{"compound": "trigonal Na2OsC2", "space_group": "P-3m1", "method": "PBE", "largest site-resolved magnetic moment [μB]": 0.53, "volume magnetization μ0M [T]": 0.00, "absolute spin polarisation at the Fermi level [%]": 0.0, "energy advantage of parallel spin alignment over the best alternative arrangement [meV per magnetic atom]": -8}
{"compound": "KMoCl4", "space_group": "P-1", "method": "r2SCAN+rVV10", "largest site-resolved magnetic moment [μB]": 1.76, "volume magnetization μ0M [T]": 0.00, "energy advantage of parallel spin alignment over the best alternative arrangement [meV per magnetic atom]": -224.2}